DFT results

α-cristobalite SiO2(101) with 4.9 single silanols per nm², band of the torsion of OH bonded to Hf (one mode per cell) at the reacting site before the step Hf-O-H* + Hf(NMe2)4 → Hf-O-Hf(NMe2)3* + HNMe2 (earlier: HfCl4 binds at O-H and loses Cl as HCl, then H2O replaces the grafted group's Cl with OH, releasing HCl (three times)), 1.6 nm² cell | DFT (PBEsol) (remark: not checked against measurements; less sure, as it couples to atoms that were held) | surface-normal component of the infrared intensity per cell 12 km/mol
O-vacancy defect near the interface of an amorphous La₂O₃ film on amorphous HfO₂, layer: amorphous La₂O₃, distance from interface 2: 5.8 Å, bonded atoms: 4 La | TASK (remark: one site in one model; includes a wider rearrangement of the stack; not converged with the cell's size; a lower structure may be missing; the same calculation in HSE06 missed its lab check) | thermodynamic transition level ε(+2/+1) relative to the valence band maximum of amorphous La₂O₃ 2.87 eV
hydroxylated w-ZnO(101̄0) (3.0 terminal OH, 3.0 bridging OH and 3.0 H₂O per nm²), reaction O-H* + Si2Cl6 → O-Si(SiCl3)Cl2* + HCl (first ligand exchange; SiCl3 = trichlorosilyl), cell cross-section 1.34 nm² parallel to the surface | transition-state theory on HSE06-D3(BJ)//r²SCAN+rVV10 (remark: r2SCAN+rVV10 missed its lab check on barriers; a barrierless path may exist; a lower path may exist; a more strongly bound state lies off this path) | log10 of the rate coefficient in s⁻¹ for crossing the barrier out of the adsorbed state at 100 °C 7.0 | log10 of the rate coefficient in s⁻¹ for crossing the barrier out of the adsorbed state at 200 °C 8.2 | log10 of the rate coefficient in s⁻¹ for crossing the barrier out of the adsorbed state at 300 °C 9.0 | log10 of the rate coefficient in s⁻¹ for crossing the barrier out of the adsorbed state at 400 °C 9.6
a shorted capacitor of wurtzite Al0.67Sc0.33N (0001) between Mo(110) electrodes, 8 cation planes thick, ordered alloy with zigzag chains of the rarer cation, bcc Mo strained to fit the film, abrupt single-domain model, with Nb in place of the metal of the electrode's first plane at its top interface, polarized toward the top interface, planes counted from the interface that the polarization points away from | r²SCAN+rVV10 (remark: not checked against measurements) | Fermi-level density of states of cation layer 1 0.041 per eV per cation | Fermi-level density of states of cation layer 2 0.0043 per eV per cation | Fermi-level density of states of cation layer 3 0.00057 per eV per cation | Fermi-level density of states of cation layer 4 7.7e-05 per eV per cation | Fermi-level density of states of cation layer 5 0.00020 per eV per cation | Fermi-level density of states of cation layer 6 0.0010 per eV per cation
zircon-type hafnium silicate, Zn dopant on a Hf site (Zn(Hf)), total magnetic moment 2 μB for q = +2 and 1 μB for q = +1 | DD-r²SCAN + one-dimensional multiphonon theory with HSE06 coupling (remark: the same atoms are lower as another defect; from an extrapolated curve; such values missed their lab check badly, and real capture can be far faster) | σp(T = 300 K) for direct multiphonon capture of a hole at a defect of charge +1 6.4e-19 cm²
clean InN (101̄0) facet, reaction C3H8(g) → CH(CH3)2* + H* (dissociative adsorption; CH(CH3)2 goes to the In atom and H to the N atom) at two top atoms that face each other across a trough (bare In and bare N), cell cross-section 1.61 nm² parallel to the surface | r²SCAN+rVV10 | ZPE correction to the activation barrier, relative to the adsorbed state -0.15 eV | difference in zero-point energy between the transition state and the separated reactants -0.13 eV | ΔZPE_ads before reaction 0.02 eV | zero-point vibrational contribution to the energy of reaction, with the separated reactants as the zero of energy and the product as the final state 0.00 eV
TaN [P-6m2], interstitial P, P takes a site of N and pushes that atom out, under 1 bar of P2, if no compound forms | r²SCAN+rVV10 on rescaled r²SCAN geometries (remark: not checked against measurements; the small cell strains the interstitial, raising its energy) | log₁₀ ceq (dissolved P atoms per host atom, T = 100 °C) -89.5 | log₁₀ ceq (dissolved P atoms per host atom, T = 400 °C) -51.7 | log₁₀ ceq (dissolved P atoms per host atom, T = 800 °C) -34.1
cubic carbon [Fd3̄m], substitutional Y dopant (Y(C)), BTE-RTA, T = 300 K, q = +1, n_def = 1e20 cm⁻³, carrier-phonon scattering not included | r²SCAN + T-matrix and Boltzmann transport (remark: this method missed its lab check on dopants that give free carriers; rough, as its electronic state depends on the k-points; rough, as a distortion around the defect is nearly unstable; its structure depends on the supercell's size) | vibrational frequency below which modes carry 50% of the phonon heat flux 11 THz | phonon mean free path (MFP) at which cumulative κ reaches 50% of the total 120 nm
amorphous In-Zn-O with In:Zn = 1:2, Zn atom (neighbours O at 1.92, 1.99 and 2.00 Å; H at 1.75 Å; nearest metal Zn at 3.02 Å; 1.75 Å from the defect) at an O vacancy holding two H (charge 0; as two H on metals; the missing O was bonded to 1 In and 3 Zn; nearest metals Zn at 1.9 Å, Zn at 2.0 Å, In at 2.1 Å, Zn at 2.7 Å and Zn at 2.9 Å) | r²SCAN ΔSCF (remark: not checked against measurements; a learned potential made the glass) | zinc 2p core-level binding energy minus its mean value in the film without defects 0.72 eV
Si-O bond breaking by H₃PO₄(aq) in SiO₂ modeled as a Si(OH)₂F-OSiH₃ cluster, 6 added explicit waters, c(etchant) = 1 mol/L, along the associative path | ωB97M-V/C-PCM//B3LYP-D4 (remark: this method missed its lab check) | ΔG of the reactant complex vs. separated reactants (25 °C) 39.5 kJ mol⁻¹ | Gibbs free energy of the first transition state (Si-O bond formation) relative to the separated reactants at 25 °C 58.6 kJ mol⁻¹ | relative Gibbs energy of intermediate 1 (adduct, 25 °C, separated reactants = 0) 41.5 kJ mol⁻¹ | relative Gibbs energy of TS2 (hydrogen transfer, 25 °C, separated reactants as zero) 71.7 kJ mol⁻¹ | G(INT2, adduct) − G(separated reactants) at 25 °C 54.3 kJ mol⁻¹ | Gibbs energy ΔG of the Si–O bond-breaking transition state TS3 at 25 °C referenced to infinitely separated reactants 70.7 kJ mol⁻¹
Pca2₁ HfO₂ with 12.5% Al on cation sites, compensated by vacancies on 3.12% of O sites, on a (111) polar-phase template at 0% epitaxial strain, in its own energetically favored orientation, one Hf₂₈Al₄O₆₂ quasirandom configuration | r2SCAN meta-GGA (remark: not checked against measurements; a more distorted form of the stress-free polar phase is lower) | total energy difference with respect to the Pca2_1 ferroelectric film 0.0 meV per formula unit
amorphous In-Zn-O with In:Zn = 5:1, O atom (neighbours Zn at 2.09 Å (which has 4 O), In at 2.11 Å (5 O), Zn at 2.15 Å (5 O), In at 2.17 Å (6 O)), defect-free quenched configuration #3 | r2SCAN meta-GGA (remark: not checked against measurements; a learned potential made the glass) | O 1s XPS binding energy shift (initial-state approximation) referenced to the mean of all O sites in the defect-free film -0.17 eV